Relaxed structures from a DFT study of V on Al's site at the threading screw (c-type) dislocation in AlN (P63mc)

They can include metastable forms and reference structures, such as a clean host or a free molecule. Learned potentials proposed many of the starting structures, and made any amorphous part.

The defect in the dipole's cell (Al335N336V, charge +2), relaxed in r2SCAN:
672
Lattice="17.0646 -18.8737 2.4891 20.2065 18.8737 -2.4891 0 0 9.9566" pbc="T T T"
N 26.648 11.681 -1.415
N 17.377 11.678 -1.318
N 15.833 14.346 -1.284
N 20.465 11.69 -1.197
N 23.558 11.692 -1.232
N 18.916 14.401 -1.077
Al 14.229 9.887 -1.02
N 22.015 14.4 -1.037
Al 26.672 9.882 -0.872
Al 15.799 7.221 -0.826
Al 25.11 7.195 -0.751
Al 17.355 9.878 -0.761
Al 15.8 12.536 -0.811
N 20.459 17.103 -0.774
Al 18.899 7.187 -0.65
Al 20.458 9.882 -0.651
Al 23.564 9.887 -0.69
Al 25.126 12.578 -0.671
Al 17.342 4.503 -0.563
Al 22.006 7.188 -0.626
Al 18.911 12.574 -0.609
Al 22.018 12.58 -0.566
Al 20.446 4.496 -0.476
Al 23.558 4.495 -0.534
Al 17.358 15.257 -0.477
Al 20.471 15.271 -0.37
Al 21.997 1.81 -0.238
N 34.343 1.799 -0.209
N 4.915 4.51 -0.105
Al 1.809 0.885 0.105
Al 4.905 0.886 0.096
N 7.982 4.622 0.094
Al 14.108 -0.923 0.192
Al 26.512 -0.903 0.235
Al 7.946 0.93 0.249
Al 35.962 0.88 0.168
N 31.06 1.748 0.19
N 9.337 2.081 0.173
N 32.823 4.489 0.249
Al 32.775 0.898 0.339
N 9.599 7.218 0.398
Al 15.761 -3.581 0.488
Al 25.052 -3.595 0.503
Al 6.458 3.599 0.481
N 11.157 9.91 0.541
N 11.066 -4.505 0.6
N 11.16 4.513 0.583
N 29.761 -4.481 0.693
Al 29.593 -1.517 0.666
Al 11.065 1.502 0.671
N 29.699 4.501 0.693
Al 12.663 -3.528 0.822
Al 7.98 6.354 0.804
N 12.709 7.214 0.756
Al 26.589 -6.354 0.882
Al 28.039 -3.772 0.895
Al 9.45 3.777 0.879
N 28.186 7.19 0.883
N 14.257 9.909 0.882
N 12.873 1.966 1.031
Al 31.298 3.561 0.953
N 26.634 9.876 1.027
N 7.982 -4.486 1.058
N 26.6 4.504 1.113
N 14.28 4.559 1.091
N 15.815 7.215 1.074
N 25.077 7.191 1.146
N 17.364 9.897 1.137
N 15.815 12.594 1.085
Al 11.132 -6.285 1.18
N 31.386 -1.899 1.21
N 9.568 -1.732 1.225
N 28.135 1.798 1.247
Al 11.118 6.308 1.163
N 18.9 7.181 1.249
N 20.453 9.891 1.249
N 23.542 9.895 1.211
N 25.096 12.595 1.231
Al 9.574 -8.99 1.323
Al 29.733 -6.298 1.275
N 17.342 4.475 1.336
Al 29.778 6.295 1.294
N 21.993 7.182 1.275
Al 12.671 8.999 1.317
N 18.913 12.601 1.29
N 22.004 12.6 1.334
N 4.908 -4.477 1.352
N 20.438 4.472 1.425
N 23.534 4.475 1.368
N 17.372 15.302 1.417
Al 9.569 -3.614 1.511
N 6.436 -1.774 1.531
N 25.066 1.772 1.542
Al 28.223 8.986 1.47
Al 14.228 11.683 1.485
N 20.463 15.3 1.528
Al 8.021 -6.299 1.553
N 15.765 1.749 1.571
Al 12.702 3.684 1.553
Al 28.183 3.674 1.582
Al 14.234 6.345 1.571
Al 26.652 6.315 1.638
Al 15.788 9.003 1.623
Al 31.324 -3.661 1.664
N 3.358 -1.771 1.679
N 34.403 -1.759 1.678
N 18.874 1.769 1.659
N 21.98 1.77 1.663
Al 25.105 8.987 1.718
Al 26.658 11.652 1.668
Al 17.332 6.294 1.809
Al 18.899 8.981 1.801
Al 22.005 8.985 1.834
Al 17.356 11.672 1.76
Al 23.563 11.681 1.847
Al 15.816 14.344 1.776
Al 6.477 -3.608 1.92
Al 29.596 0.974 1.923
Al 15.767 3.606 1.907
Al 25.093 3.615 1.945
Al 20.442 6.29 1.906
Al 23.549 6.295 1.854
Al 20.46 11.677 1.879
N 17.293 -0.93 1.981
N 20.41 -0.923 1.967
N 23.504 -0.928 1.992
N 1.8 0.924 2.005
N 4.905 0.932 2.001
Al 18.917 14.366 2.001
Al 22.02 14.372 2.04
Al 3.371 -3.602 2.085
N 14.088 -0.977 2.111
N 26.507 -0.937 2.133
N 7.951 0.945 2.115
N 35.95 0.926 2.061
Al 18.876 3.6 2.066
Al 21.985 3.602 2.077
N 18.866 -3.612 2.25
Al 7.89 -0.883 2.224
Al 10.673 -0.708 2.206
Al 14.131 0.946 2.181
Al 26.562 0.93 2.21
N 32.763 0.959 2.243
N 18.865 -14.378 2.342
N 21.98 -3.611 2.266
Al 4.906 -0.909 2.343
Al 32.804 -0.946 2.308
N 29.297 -0.806 2.303
Al 17.307 0.909 2.327
Al 23.516 0.916 2.339
Al 20.478 17.063 2.299
N 15.738 -14.384 2.447
N 20.427 -6.296 2.432
N 15.748 -3.62 2.383
N 25.093 -3.616 2.413
Al 1.817 -0.909 2.392
Al 35.981 -0.911 2.405
Al 20.417 0.911 2.355
N 10.982 1.009 2.438
N 6.475 3.626 2.387
N 17.312 -11.693 2.522
N 20.425 -11.679 2.486
N 18.872 -8.992 2.519
N 21.98 -8.976 2.549
N 17.315 -6.302 2.488
N 23.544 -6.3 2.526
N 23.524 -11.64 2.602
N 15.764 -9.007 2.635
N 14.197 -11.687 2.706
N 25.103 -8.983 2.73
N 14.206 -6.342 2.69
N 12.635 -3.683 2.727
Al 15.731 -1.769 2.72
Al 18.852 -1.782 2.654
Al 21.945 -1.781 2.667
Al 3.362 1.784 2.684
N 9.554 3.705 2.738
N 8.027 6.335 2.704
N 26.656 -6.297 2.783
N 28.199 -3.628 2.78
Al 24.982 -1.793 2.795
Al 6.441 1.789 2.776
Al 34.418 1.769 2.832
N 31.303 3.685 2.84
Al 17.322 -15.294 2.894
Al 20.426 -15.293 2.862
N 12.642 -8.997 2.891
Al 20.415 -4.48 2.904
Al 18.878 -12.597 3.039
N 11.077 -11.686 3.01
Al 17.319 -4.481 2.96
Al 23.509 -4.489 2.987
V 28.046 -1.771 2.997
Al 9.493 1.859 3.043
Al 4.912 4.489 2.97
Al 14.214 -15.295 3.083
Al 15.776 -12.597 3.15
Al 21.972 -12.584 3.08
Al 17.332 -9.9 3.148
Al 20.425 -9.888 3.106
Al 18.875 -7.186 3.067
Al 21.968 -7.179 3.091
N 11.084 -6.306 3.081
N 11.159 6.288 3.064
Al 23.513 -9.867 3.219
N 9.535 -8.994 3.222
Al 15.787 -7.207 3.193
N 29.782 -6.248 3.179
Al 14.238 -4.54 3.173
Al 7.978 4.529 3.225
N 29.74 6.295 3.195
N 12.71 8.986 3.217
Al 14.23 -9.892 3.333
Al 25.065 -7.192 3.271
Al 26.574 -4.508 3.276
Al 12.722 -1.96 3.314
Al 32.907 4.544 3.291
Al 12.672 -12.584 3.402
N 9.426 -3.723 3.381
Al 31.439 1.968 3.432
N 12.668 3.529 3.45
N 28.094 3.718 3.45
N 28.193 8.985 3.37
N 14.262 11.692 3.381
Al 26.633 -9.871 3.471
Al 12.679 -7.203 3.479
N 7.96 -6.33 3.454
N 14.249 6.279 3.466
N 26.612 6.323 3.538
Al 9.565 7.198 3.468
N 15.808 8.985 3.521
Al 11.124 -9.894 3.631
Al 28.185 -7.18 3.585
N 31.344 -3.524 3.574
N 25.084 8.991 3.618
Al 11.122 9.892 3.621
N 26.639 11.668 3.569
Al 11.101 -4.515 3.666
N 29.684 1.332 3.724
Al 11.074 4.503 3.681
N 17.347 6.272 3.707
N 18.909 8.975 3.7
N 22.001 8.981 3.735
N 17.374 11.679 3.655
N 23.555 11.696 3.747
N 15.838 14.38 3.659
Al 9.569 -7.209 3.84
Al 29.742 -4.494 3.798
N 6.434 -3.575 3.829
N 10.964 -1.366 3.8
N 15.784 3.565 3.798
Al 29.764 4.515 3.77
N 20.446 6.272 3.806
N 23.537 6.275 3.756
Al 12.662 7.193 3.846
N 20.464 11.687 3.78
N 25.075 3.575 3.852
N 18.924 14.39 3.901
N 22.02 14.4 3.941
N 3.347 -3.573 3.985
N 18.884 3.573 3.964
N 21.982 3.572 3.976
Al 28.217 7.204 3.954
Al 14.225 9.884 3.961
N 7.908 -0.863 4.071
N 14.121 0.867 4.094
N 26.553 0.871 4.064
Al 14.195 4.488 4.144
Al 26.665 9.877 4.111
Al 7.973 -4.594 4.175
Al 9.29 -2.053 4.204
N 4.889 -0.875 4.242
N 32.865 -0.864 4.226
N 17.305 0.877 4.219
N 23.52 0.88 4.239
Al 12.447 1.762 4.246
Al 27.994 2.01 4.179
Al 26.614 4.582 4.23
Al 15.775 7.19 4.151
Al 25.091 7.216 4.231
Al 17.346 9.873 4.214
Al 15.802 12.552 4.155
N 20.488 17.1 4.2
N 1.808 -0.878 4.29
N 35.986 -0.874 4.298
N 20.423 0.881 4.254
Al 18.886 7.183 4.326
Al 20.453 9.88 4.327
Al 23.557 9.894 4.29
Al 25.125 12.581 4.308
Al 4.912 -4.504 4.431
Al 17.31 4.492 4.412
Al 23.536 4.503 4.447
Al 21.995 7.191 4.354
Al 18.912 12.567 4.371
Al 22.018 12.58 4.414
Al 31.441 -1.92 4.538
Al 20.429 4.496 4.502
Al 17.374 15.246 4.5
N 15.8 -1.825 4.615
N 18.885 -1.811 4.553
N 21.991 -1.809 4.567
N 3.385 1.811 4.584
Al 15.701 1.802 4.591
Al 20.479 15.268 4.607
Al 6.442 -1.807 4.67
N 25.099 -1.803 4.685
Al 34.445 -1.819 4.706
N 6.522 1.813 4.678
Al 18.855 1.808 4.729
Al 21.969 1.812 4.744
Al 25.069 1.821 4.665
N 34.459 1.818 4.729
N 17.314 -15.264 4.793
N 20.428 -15.261 4.763
N 20.439 -4.498 4.804
Al 3.364 -1.809 4.764
N 28.198 -1.848 4.771
N 18.878 -12.579 4.939
N 17.328 -4.509 4.859
N 23.563 -4.497 4.889
N 9.703 1.863 4.9
N 4.941 4.501 4.872
N 14.198 -15.265 4.976
N 15.762 -12.58 5.049
N 21.988 -12.567 4.981
N 17.329 -9.899 5.047
N 20.436 -9.882 5.007
N 18.883 -7.196 4.967
N 21.996 -7.184 4.992
Al 20.426 -0.881 5.047
N 23.546 -9.867 5.118
N 15.787 -7.231 5.091
N 14.264 -4.619 5.068
N 12.911 -2.078 5.147
Al 17.338 -0.882 5.054
Al 23.517 -0.868 5.087
Al 26.643 -0.847 5.141
Al 1.836 0.885 5.083
Al 4.945 0.883 5.085
Al 36.02 0.884 5.141
N 8.06 4.521 5.115
Al 17.325 -17.09 5.201
N 14.211 -9.883 5.231
N 25.114 -7.188 5.167
N 26.689 -4.493 5.157
Al 14.301 -0.927 5.219
Al 8.135 0.924 5.179
N 32.907 4.596 5.191
N 12.656 -12.543 5.292
Al 18.881 -3.579 5.329
Al 21.98 -3.579 5.342
N 31.572 2.048 5.257
Al 18.881 -14.393 5.42
N 26.671 -9.875 5.369
N 12.649 -7.21 5.381
Al 15.787 -3.596 5.449
Al 32.985 0.929 5.369
N 9.612 7.203 5.366
Al 15.783 -14.393 5.526
N 11.092 -9.893 5.531
N 28.238 -7.183 5.481
Al 20.429 -6.278 5.511
Al 25.077 -3.574 5.504
Al 6.483 3.582 5.476
N 11.157 9.893 5.52
Al 17.336 -11.696 5.6
Al 20.428 -11.686 5.564
Al 18.882 -8.986 5.596
Al 21.975 -8.975 5.63
Al 17.337 -6.287 5.562
Al 23.53 -6.28 5.61
N 11.088 -4.507 5.565
N 11.18 4.508 5.574
Al 23.515 -11.666 5.69
Al 15.797 -9.003 5.715
N 9.539 -7.204 5.74
N 29.803 -4.468 5.675
Al 11.185 -1.498 5.65
Al 29.854 1.455 5.662
N 29.754 4.488 5.676
N 12.706 7.198 5.743
Al 14.242 -11.672 5.781
Al 25.079 -8.984 5.808
Al 14.267 -6.35 5.783
Al 9.582 3.532 5.801
Al 8.02 6.297 5.775
Al 26.634 -6.294 5.856
Al 12.798 -3.774 5.856
Al 28.174 -3.545 5.872
N 28.191 7.198 5.855
N 14.261 9.889 5.86
Al 12.68 -8.995 5.969
N 9.376 -1.961 6.016
N 28.054 1.929 6.006
Al 31.451 3.745 5.994
N 14.267 4.488 6.027
N 15.81 7.191 6.047
N 26.647 9.896 6.01
Al 11.129 -11.677 6.095
Al 11.131 -6.303 6.146
N 7.97 -4.552 6.078
N 26.618 4.537 6.131
N 25.083 7.203 6.131
N 17.372 9.872 6.113
N 15.85 12.538 6.052
N 12.681 1.737 6.191
Al 11.114 6.286 6.153
N 18.904 7.175 6.227
N 20.458 9.888 6.228
N 23.547 9.901 6.19
N 25.108 12.606 6.207
Al 9.576 -8.992 6.3
Al 29.732 -6.285 6.267
N 4.908 -4.471 6.33
N 17.344 4.476 6.315
N 23.547 4.466 6.348
Al 29.782 6.303 6.259
N 21.998 7.18 6.255
Al 12.673 8.986 6.296
N 18.923 12.59 6.271
N 22.012 12.601 6.313
N 31.368 -1.789 6.365
N 20.447 4.469 6.403
Al 28.231 8.995 6.448
N 17.388 15.287 6.405
Al 9.548 -3.679 6.538
N 15.814 1.776 6.495
Al 12.68 3.617 6.481
Al 14.229 6.298 6.525
Al 14.239 11.664 6.452
N 20.477 15.299 6.505
Al 8.015 -6.34 6.556
N 34.486 -1.787 6.606
N 6.486 -1.745 6.565
N 25.133 1.734 6.568
N 18.894 1.77 6.63
N 22.004 1.765 6.645
Al 28.196 3.657 6.568
Al 26.66 6.335 6.631
Al 15.789 8.983 6.596
Al 26.682 11.685 6.646
Al 31.322 -3.674 6.658
N 3.378 -1.767 6.664
Al 25.114 9.001 6.699
Al 17.373 11.642 6.738
Al 17.335 6.292 6.786
Al 23.558 6.292 6.832
Al 18.906 8.972 6.779
Al 22.012 8.984 6.812
Al 23.575 11.688 6.825
Al 15.863 14.262 6.77
Al 6.484 -3.603 6.899
N 20.446 -0.924 6.947
Al 15.774 3.609 6.884
Al 25.115 3.601 6.922
Al 20.448 6.287 6.885
Al 20.47 11.674 6.859
N 17.342 -0.93 6.959
N 23.569 -0.93 6.979
N 1.825 0.924 6.985
N 4.948 0.933 6.98
N 35.987 0.923 7.046
Al 18.885 3.6 7.04
Al 18.933 14.359 6.979
Al 22.034 14.374 7.019
N 17.337 -17.062 7.1
Al 3.378 -3.599 7.068
N 26.81 -0.994 7.061
N 14.299 -0.939 7.083
N 8.158 0.981 7.1
Al 21.997 3.598 7.057
N 18.883 -3.612 7.229
N 21.997 -3.613 7.241
Al 8.121 -0.943 7.171
Al 11.571 0.721 7.176
Al 14.358 0.888 7.191
Al 26.762 0.94 7.163
N 32.929 0.911 7.237
N 18.885 -14.376 7.32
Al 4.945 -0.907 7.326
Al 30.324 -0.688 7.321
Al 17.346 0.911 7.3
Al 20.44 0.91 7.333
Al 23.557 0.912 7.32
Al 20.497 17.061 7.284
N 15.772 -14.368 7.425
N 20.436 -6.298 7.411
N 15.772 -3.622 7.355
N 25.117 -3.618 7.396
N 11.271 -0.996 7.411
Al 1.84 -0.909 7.372
Al 33.074 -0.904 7.36
Al 36.034 -0.914 7.387
N 6.496 3.622 7.371
N 17.326 -11.686 7.5
N 20.438 -11.683 7.465
N 18.88 -8.992 7.497
N 21.99 -8.985 7.528
N 17.326 -6.303 7.463
N 23.551 -6.298 7.508
N 29.909 0.995 7.458
N 23.548 -11.672 7.586
N 15.774 -8.995 7.615
Al 18.884 -1.782 7.636
Al 21.986 -1.784 7.644
N 14.223 -11.652 7.681
N 25.105 -8.996 7.704
N 14.223 -6.328 7.683
N 26.659 -6.33 7.745
N 12.694 -3.698 7.715
Al 15.806 -1.786 7.741
Al 25.115 -1.771 7.714
Al 3.387 1.784 7.659
Al 6.512 1.771 7.711
N 9.611 3.687 7.706
N 8.039 6.343 7.667
Al 20.444 -15.294 7.84
N 28.226 -3.674 7.762
Al 34.462 1.785 7.847
Al 17.343 -15.291 7.873
N 12.647 -8.986 7.87
Al 17.334 -4.486 7.935
Al 20.428 -4.481 7.882
N 31.335 3.645 7.878
Al 14.249 -15.272 8.039
Al 18.888 -12.595 8.018
N 11.092 -11.671 7.997
Al 18.882 -7.187 8.045
N 11.089 -6.28 8.047
Al 23.526 -4.481 7.969
Al 12.753 -1.852 8.015
Al 4.922 4.48 7.952
Al 15.789 -12.584 8.126
Al 21.984 -12.594 8.062
Al 17.339 -9.895 8.128
Al 20.431 -9.89 8.085
Al 21.975 -7.183 8.07
N 11.163 6.308 8.055
Al 23.524 -9.888 8.195
N 9.54 -8.975 8.201
Al 15.798 -7.2 8.18
Al 25.069 -7.204 8.241
N 29.782 -6.29 8.166
Al 14.268 -4.524 8.2
Al 26.609 -4.537 8.21
Al 31.339 1.822 8.192
Al 8.007 4.541 8.154
N 29.739 6.272 8.159
N 12.712 8.995 8.195
Al 14.241 -9.872 8.314
Al 28.135 -1.942 8.304
Al 9.522 1.963 8.295
Al 32.922 4.512 8.316
N 28.197 8.976 8.347
Al 12.712 -12.531 8.386
Al 26.633 -9.888 8.446
N 9.58 -3.521 8.435
N 12.822 3.728 8.351
N 14.289 6.334 8.426
N 14.263 11.688 8.354
Al 12.683 -7.191 8.453
N 8 -6.272 8.451
N 31.451 -3.738 8.51
N 28.196 3.526 8.478
N 26.645 6.278 8.526
Al 9.566 7.2 8.452
N 15.819 9.002 8.497
Al 11.127 -9.879 8.612
Al 28.182 -7.198 8.565
Al 11.146 4.515 8.639
N 25.097 8.981 8.596
Al 11.12 9.885 8.598
Al 11.174 -4.497 8.663
N 17.361 6.281 8.689
N 23.549 6.267 8.731
N 18.916 8.977 8.68
N 22.007 8.979 8.713
Al 9.587 -7.188 8.831
Al 29.763 -4.521 8.752
N 6.465 -3.56 8.79
N 29.911 -1.409 8.842
N 11.282 1.376 8.774
N 15.816 3.578 8.794
N 25.097 3.556 8.816
Al 29.794 4.5 8.757
N 20.456 6.272 8.784
Al 12.679 7.207 8.812
N 18.904 3.574 8.94
Al 28.228 7.193 8.941
N 3.366 -3.571 8.966
N 14.339 0.869 9.038
N 21.999 3.57 8.955
Al 8.055 -4.484 9.132
N 8.129 -0.861 9.085
N 26.713 0.832 9.089
Al 14.277 4.595 9.143
Al 9.802 -1.76 9.24
N 4.944 -0.873 9.218
N 32.971 -0.902 9.202
N 17.361 0.877 9.199
N 20.448 0.879 9.232
N 23.555 0.875 9.213
Al 12.957 2.058 9.175
Al 26.663 4.506 9.184
Al 31.589 -2.073 9.338
N 1.827 -0.879 9.27
N 36.005 -0.883 9.285
Al 28.279 1.828 9.305
Al 4.943 -4.492 9.406
N 18.856 -1.81 9.536
N 21.963 -1.814 9.54
Al 6.55 -1.799 9.584
N 15.72 -1.81 9.643
N 25.041 -1.822 9.612
N 3.352 1.812 9.558
N 6.443 1.829 9.607
Al 15.809 1.809 9.632
Al 25.13 1.807 9.598
N 20.44 -15.261 9.74
Al 3.398 -1.806 9.735
Al 34.483 -1.833 9.742
Al 18.892 1.809 9.714
N 17.324 -15.264 9.773
N 17.302 -4.502 9.838
N 20.421 -4.499 9.782
N 14.21 -15.265 9.944
N 18.878 -12.578 9.918
N 18.87 -7.193 9.946
N 23.532 -4.506 9.868
N 12.537 -1.858 9.873
N 15.763 -12.577 10.027
N 21.99 -12.574 9.961
N 17.32 -9.891 10.027
N 20.431 -9.884 9.986
N 21.982 -7.189 9.969
Al 17.299 -0.88 10.043
Al 20.407 -0.882 10.023
Al 23.489 -0.879 10.042
N 23.536 -9.878 10.092
N 15.76 -7.203 10.077
N 25.083 -7.227 10.141
N 26.588 -4.62 10.106
N 14.184 -4.519 10.091
N 27.888 -2.08 10.135
Al 17.346 -17.089 10.183
N 14.204 -9.883 10.213
N 12.659 -12.569 10.287
N 26.666 -9.879 10.348
Al 18.863 -3.579 10.307
Al 21.961 -3.58 10.32
Al 18.888 -14.393 10.398
N 12.634 -7.202 10.351
Al 15.787 -14.39 10.5
Al 20.429 -11.689 10.542
N 11.09 -9.896 10.51
N 28.222 -7.195 10.469
Al 17.324 -6.28 10.545
Al 20.419 -6.278 10.488
Al 17.334 -11.692 10.579
Al 18.877 -8.985 10.575
Al 21.969 -8.979 10.605
Al 23.516 -6.29 10.581
Al 23.518 -11.673 10.659
Al 15.784 -8.989 10.695
N 9.542 -7.198 10.727
Al 14.24 -11.677 10.766
Al 25.066 -9.003 10.785
Al 14.225 -6.296 10.755
Al 12.676 -8.987 10.948
Al 11.126 -11.685 11.068
N 17.295 -17.067 12.083
